{"compound": "ZrCuGa2", "space_group": "P4/mmm", "system": "(111) surface", "method": "DFT-r2SCAN", "work function Φ [eV]": 4.05}